DFT results

With r2SCAN meta-GGA, we obtain for Y2Co4In3 in P-3m1 a mean density of states in a window of roughly ±0.2 eV centred on E$_{F}$ of 0.784 states/eV per atom, a near-E$_{F}$ spin polarization of -33.47 % and a highest spin magnetic moment among all atomic sites of 1.346 μB.

With vdW-DF-C09, we obtain for Hf$_{2}$Ti$_{2}$IrCu in P4/mmm, no. 123 (-1.2% biaxial strain in the (001) plane) a mean density of states in a window of roughly ±0.2 eV centred on E$_{F}$ of 0.481 states/eV per atom.

With WC, we obtain for CrMnRh$_{4}$Al$_{2}$ in P4/mmm, no. 123 a mean density of states in a window of roughly ±0.2 eV centred on E$_{F}$ of 0.539 states/eV per atom, a near-E$_{F}$ spin polarization of 84.15 %, a highest spin magnetic moment among all atomic sites of 3.444 μB, a magnetocrystalline anisotropy per atom (positive favours an easy axis over an easy plane) of -0.021 meV per atom, a K$_{MCA}$ (> 0 for an easy axis) of -0.248 MJ/m³ and an orbital moment of the most magnetic element of 0.032 μB.

Calculations on Y2BiO2 in I4/mmm (+1.2% uniaxial strain along [100]) with DFT (PBEsol) yield a mean density of states in a window of roughly ±0.2 eV centred on E$_{F}$ of 0.122 states/eV per atom, a ΔE vs. the undeformed cell of 0.709 meV per atom and a uniaxial stress σ (positive in tension) of 0.945 GPa.

With PBEsol+SOC, we obtain for USn in R$\bar{3}$m, no. 166 (+1.6% uniaxial strain along [0001]) a mean density of states in a window of roughly ±0.2 eV centred on E$_{F}$ of 2.359 states/eV per atom, a highest spin magnetic moment among all atomic sites of 1.651 μB and a maximum absolute m$_{orb}$ over all atomic sites of 0.793 μB.

Calculations on AuSbSe in C2/m, no. 12 (at 6 GPa) with HSE06 hybrid DFT yield a mean density of states in a window of roughly ±0.2 eV centred on E$_{F}$ of 0.225 states/eV per atom.

With r2SCAN meta-GGA, we obtain for Zr$_{2}$CuGa$_{3}$ in R$\bar{3}$m, no. 166 a mean density of states in a window of roughly ±0.2 eV centred on E$_{F}$ of 0.495 states/eV per atom.

Calculations on MnGaGe in P4/nmm, no. 129 (+3.6% biaxial strain in the (001) plane) with LDA+SOC yield a mean density of states in a window of roughly ±0.2 eV centred on E$_{F}$ of 0.877 states/eV per atom, a highest spin magnetic moment among all atomic sites of 1.472 μB and a maximum absolute m$_{orb}$ over all atomic sites of 0.025 μB. Experimentally, unstrained MnGaGe (Cu2Sb type, P4/nmm) has an ordered moment of 1.66 μB (for Mn, M(I) site).

With r2SCAN meta-GGA, we obtain for vanadium digermanide in I4/mmm, no. 139 a mean density of states in a window of roughly ±0.2 eV centred on E$_{F}$ of 0.409 states/eV per atom and a mean Fermi speed of 5.165 10⁵ m/s.

With DFT (PBEsol), we obtain for Ce$_{2}$ZnNiN in P4/mmm, no. 123 a mean density of states in a window of roughly ±0.2 eV centred on E$_{F}$ of 1.966 states/eV per atom, a Voigt–Reuss–Hill shear modulus of 45.45 GPa, an E$_{Hill}$ of 119.1 GPa, an elastic stiffness constant C$_{11}$ of 199.2 GPa, an elastic stiffness constant C$_{12}$ of 44.87 GPa and an elastic stiffness constant C$_{13}$ of 72.16 GPa.

With mBEEF, we obtain for Au3Cu7 in C2/m a mean density of states in a window of roughly ±0.2 eV centred on E$_{F}$ of 0.269 states/eV per atom.

Calculations on InAsSTe$_{2}$ in Imm2, no. 44 with HSE06 hybrid DFT (remark: doubtful) yield a mean density of states in a window of roughly ±0.2 eV centred on E$_{F}$ of 0.242 states/eV per atom.

Calculations on Ba$_{2}$RuFeSe$_{6}$ in Fm$\bar{3}$m, no. 225 with DFT (PBEsol) yield a mean density of states in a window of roughly ±0.2 eV centred on E$_{F}$ of 1.103 states/eV per atom, a near-E$_{F}$ spin polarization of -13.08 % and a highest spin magnetic moment among all atomic sites of 2.825 μB.

Calculations on Zr$_{3}$PdNiCuAl$_{3}$ in P$\bar{6}$, no. 174 with r2SCAN meta-GGA yield a mean density of states in a window of roughly ±0.2 eV centred on E$_{F}$ of 0.541 states/eV per atom.

With DFT (PBEsol), we obtain for Ti$_{2}$Co$_{3}$Zn in R$\bar{3}$m, no. 166 a mean density of states in a window of roughly ±0.2 eV centred on E$_{F}$ of 1.328 states/eV per atom, a Voigt–Reuss–Hill shear modulus of 91.41 GPa, an E$_{Hill}$ of 237.9 GPa, an elastic stiffness constant C$_{11}$ of 338.9 GPa, an elastic stiffness constant C$_{12}$ of 120.6 GPa and an elastic stiffness constant C$_{13}$ of 135.4 GPa.

With HISS, we obtain for Ru$_{7}$Rh$_{2}$Ni in P3m1, no. 156 (-3% biaxial strain in the (0001) plane) a mean density of states in a window of roughly ±0.2 eV centred on E$_{F}$ of 0.605 states/eV per atom, a ΔE vs. the undeformed cell of 56.92 meV per atom and an average of the two in-plane principal stresses (tension taken as positive) of -25.58 GPa.

With TM, we obtain for Co$_{2}$Ni$_{2}$GeSi in P4mm, no. 99 a mean density of states in a window of roughly ±0.2 eV centred on E$_{F}$ of 0.868 states/eV per atom, a near-E$_{F}$ spin polarization of -66.49 % and a highest spin magnetic moment among all atomic sites of 0.791 μB.

Calculations on CuTiNS in R$\bar{3}$m, no. 166 with DFT-LDA yield a mean density of states in a window of roughly ±0.2 eV centred on E$_{F}$ of 0.168 states/eV per atom.

Calculations on BAlSb$_{2}$ in Cm, no. 8 with DFT (PBEsol) yield a mean density of states in a window of roughly ±0.2 eV centred on E$_{F}$ of 0.320 states/eV per atom and a mean Fermi speed of 8.102 10⁵ m/s.

Calculations on hexagonal barium titanium selenide (+1% uniaxial strain along [0001]) with rMS-RPBEl (remark: doubtful) yield a mean density of states in a window of roughly ±0.2 eV centred on E$_{F}$ of 0.256 states/eV per atom.

Calculations on Cd$_{4}$SSe$_{2}$Te in P4/mmm, no. 123 (at 1.5 GPa) with DFT-LDA yield a mean density of states in a window of roughly ±0.2 eV centred on E$_{F}$ of 0.260 states/eV per atom.

With v2-sregTM, we obtain for K$_{3}$O$_{4}$F in I4/mmm, no. 139 a mean density of states in a window of roughly ±0.2 eV centred on E$_{F}$ of 1.272 states/eV per atom.

Calculations on LaAu$_{4}$Al$_{3}$ in P4/mmm, no. 123 (on the lattice of LaAu4Ga3) with WC (remark: doubtful) yield a mean density of states in a window of roughly ±0.2 eV centred on E$_{F}$ of 0.526 states/eV per atom.

Calculations on Co$_{2}$TiSi$_{2}$ in I4/mmm, no. 139 with DFT (PBEsol) yield a mean density of states in a window of roughly ±0.2 eV centred on E$_{F}$ of 0.539 states/eV per atom, a Voigt–Reuss–Hill shear modulus of 97.92 GPa, an E$_{Hill}$ of 251.8 GPa, an elastic stiffness constant C$_{11}$ of 297.7 GPa, an elastic stiffness constant C$_{12}$ of 143.0 GPa and an elastic stiffness constant C$_{13}$ of 131.3 GPa.

Calculations on Mo$_{3}$NbCN$_{3}$ in Amm2, no. 38 with WC yield a mean density of states in a window of roughly ±0.2 eV centred on E$_{F}$ of 0.376 states/eV per atom.

Calculations on MnGa$_{2}$ in P4/mmm, no. 123 with WC yield a mean density of states in a window of roughly ±0.2 eV centred on E$_{F}$ of 0.447 states/eV per atom, a mean Fermi speed of 4.214 10⁵ m/s, a near-E$_{F}$ spin polarization of -2.81 % and a highest spin magnetic moment among all atomic sites of 1.644 μB.

Calculations on Au5Zn4Al in P4/mmm (on the lattice of Pd5Zn4Al) with HSE12+SOC yield a mean density of states in a window of roughly ±0.2 eV centred on E$_{F}$ of 0.179 states/eV per atom.

With DFT (PBEsol), we obtain for La$_{4}$PdAg$_{3}$ in Pmm2, no. 25 (+1.5% biaxial strain in the (001) plane) a mean density of states in a window of roughly ±0.2 eV centred on E$_{F}$ of 0.976 states/eV per atom, a ΔE vs. the undeformed cell of 2.000 meV per atom and an average of the two in-plane principal stresses (tension taken as positive) of 0.874 GPa.

Calculations on Y$_{3}$PdIn$_{5}$ in P$\bar{6}$2m, no. 189 (+1.5% uniaxial strain along [1-100], other dimensions held) with HSE06 hybrid DFT yield a mean density of states in a window of roughly ±0.2 eV centred on E$_{F}$ of 0.253 states/eV per atom, a ΔE vs. the undeformed cell of 2.140 meV per atom and a uniaxial stress σ (positive in tension) of 1.867 GPa.

With DFT (PBEsol), we obtain for Sn5C4O in Immm (+3% biaxial strain in the (001) plane, other dimensions held) a mean density of states in a window of roughly ±0.2 eV centred on E$_{F}$ of 0.170 states/eV per atom, a ΔE vs. the undeformed cell of 26.36 meV per atom and an average of the two in-plane principal stresses (tension taken as positive) of 9.493 GPa.

Calculations on Cu$_{7}$Ge in Fm$\bar{3}$m, no. 225 with DFT (PBEsol) (remark: doubtful) yield a mean density of states in a window of roughly ±0.2 eV centred on E$_{F}$ of 0.286 states/eV per atom.

Calculations on LaNiGa3 in I4mm (+1.5% uniaxial strain along [001], other dimensions held) with r2SCAN meta-GGA yield a mean density of states in a window of roughly ±0.2 eV centred on E$_{F}$ of 0.472 states/eV per atom, a ΔE vs. the undeformed cell of 1.735 meV per atom and a uniaxial stress σ (positive in tension) of 2.142 GPa.